compound, symmetry, system, functional, remark, result
CdZn3S3Se, P3m1, "Ga substituting for Cd (next to 4 S), 1 in 8", r²SCAN+D3(BJ)-ATM, "doubtful: the moment doesn't fit the electron count, so bands are partly filled on this k-mesh", total spin moment per cell 0.778 μB; max. atomic spin moment m_s 0.203 μB
VRb2Cl3F, Immm, "(100)-oriented surface, 4.2 Å film", PBEsol+DMFT, not the ground state, largest long-lived d-shell local moment in the paramagnetic state 2.963 μB; max. d-shell μ_inst 3.014 μB